Q: What does PBE+D3(BJ)+SOC give for Al4In4Te2Se3S3 (space group P3m1)?
A: The In8Te2Se3S3–Al8Te2Se3S3 mixing energy (P3m1 endmembers as reference) is 21.80 meV/atom.

Task: estimate the PBE+D3(BJ) result for ordered Al0.125In0.875Te0.25Se0.375S0.375 (space group #156).
Answer: In8Te2Se3S3–Al8Te2Se3S3 mixing energy (P3m1 endmembers as reference) 9.503 meV/atom and highest zone-center phonon frequency of the computed cell 342.7 1/cm